DFT results

compound	symmetry	theory	remark	result
orthorhombic Sr2Si	Pnma	r2SCAN with HSE06 band edges	-	p type limit above valence band -0.03 eV; n type limit below conduction band -0.65 eV
SiC	P3m1	r2SCAN with HSE06 band edges	-	p type limit above valence band -0.68 eV; n type limit below conduction band -1.80 eV
α-GaAsO4	-	r2SCAN with HSE06 band edges	only lower bounds	p type limit above valence band 1.76 eV
yttrium bismuth selenide YBiSe3	P2_1/m	r2SCAN+rVV10 with HSE06 band edges	-	p type limit above valence band 0.51 eV; n type limit below conduction band 0.33 eV